First-principles data

- the reaction Rh(EtCp)(cod)* → Rh(EtCp)* + cod* on Rh(211) precovered with 1.1 (EtCp) per nm², 1.78 nm² cell, cod: 1,5-cyclooctadiene: RPBE//rev-vdW-DF2 (remark: an adsorbate's ring lies on the surface, and has nearly left its metal; DFT didn't follow the whole path; the reactant is unbound in this method, so this means little) activation barrier from the adsorbed reactant 1.01 eV
- the reaction RuO(CH2CHCHCH2)* → Ru(CH2CHCHCH2)* + O* on Ru(10-15) precovered with 8.9 O per nm², 1.35 nm² cell: r²SCAN+rVV10//rev-vdW-DF2 (remark: the same calculation in rev-vdW-DF2 missed its lab check on clean surfaces' barriers; the layer rearranges into a higher form than its reference, and a lower one may exist; the search may have missed a lower arrangement of the layer) activation barrier from the adsorbed reactant 1.41 eV, reverse activation barrier from the separately adsorbed products 1.42 eV
- elementary step *SiBr₃Cl → *SiBr₃ + *Cl on tetragonal-phase MoSi₂(110) with mixed Mo/Si termination: optB88-vdW//rev-vdW-DF2 (remark: the same calculation in rev-vdW-DF2 missed its lab check; the barrier may be too low, as DFT didn't follow the whole path) activation barrier from the adsorbed reactant 0.40 eV, energy of the transition state relative to the gas-phase reactant -2.10 eV
- reaction Co(acac)3* → Co(CH3C(O)CHC(CH2)O)(acac)2* + H* on Co/Si-terminated CoSi(100) precovered with 10.2 H per nm², 1.56 nm² cell, acac: acetylacetonate: RPBE//rev-vdW-DF2 (remark: the reactant is unbound in this method, so this means little) activation barrier from the adsorbed reactant 3.48 eV
- reaction Ti(N(CH3)2)2Cl2* → Ti(CH3NCH2)(N(CH3)2)Cl2* + H* on Si-terminated C49-TiSi2(021) (axes a < c < b): optB88-vdW//rev-vdW-DF2 (remark: the same calculation in rev-vdW-DF2 missed its lab check; the barrier may be too low, as DFT didn't follow the whole path) activation barrier from the adsorbed reactant 0.82 eV, energy of the transition state relative to the gas-phase reactant -0.84 eV
- the reaction Mo((CH3)3CN)2(N(CH3)2)2* → Mo(CH3C(CH2)(CH3)N)((CH3)3CN)(N(CH3)2)2* + H* on Mo(110) precovered with 14.3 Al per nm², 1.75 nm² cell: RPBE//rev-vdW-DF2 (remark: the reactant is unbound in this method, so this means little) activation barrier from the adsorbed reactant 1.34 eV
- the reaction Ru(acac)3* → Ru(CH3C(O)CC(CH3)O)(acac)2* + H* on Al-terminated RuAl(100) precovered with 2.5 CH3 per nm², 1.61 nm² cell, acac: acetylacetonate: optB88-vdW//rev-vdW-DF2 (remark: the same calculation in rev-vdW-DF2 missed its lab check on clean surfaces' barriers) activation barrier from the adsorbed reactant 2.20 eV, energy of the transition state less that on the clean surface, both relative to the gas -0.09 eV
- the reaction Ir(CH2CHCHCH2)(Cp)* → Ir(Cp)* + CH2CHCHCH2* on Ir(111) precovered with 1.9 (Cp) per nm², 1.61 nm² cell: optB88-vdW//rev-vdW-DF2 (remark: the same calculation in rev-vdW-DF2 missed its lab check on clean surfaces' barriers; the layer has a lower arrangement that the search missed; DFT didn't follow the whole path) activation barrier from the adsorbed reactant 1.32 eV, energy of the transition state relative to the gas-phase reactant 0.21 eV